Calculated properties

The band of the twist of BH2 bonded to Ge and Si (mixed with the Ge-B stretch of BH2 bonded to Ge and Si; the lower in wavenumber of 2 such; one mode per cell) at the reacting site after the step BH3(g) + H* → BH2* + H2(g) (at a surface Ge atom next to Si) on Si(001)-2x1 with a chemisorbed H layer (cell area 2.4 nm²) was studied in r2SCAN+rVV10 (remark: the product may have lower forms), where its harmonic wavenumber equals 588 cm-1.